Computed values

Compound  Theory  Al-Br distance in the transition state (breaking bond) [Å]  Magnitude of the transition state's imaginary frequency (rigid slab) [cm-1]  Net Bader charge on the adsorbate in the transition state [e]  Zero-point correction to the forward barrier [eV]
the reaction AlH3Br* → AlH3* + Br* on Al-terminated Al3Ti(110)  rev-vdW-DF2  2.77  171  -1.66  -0.02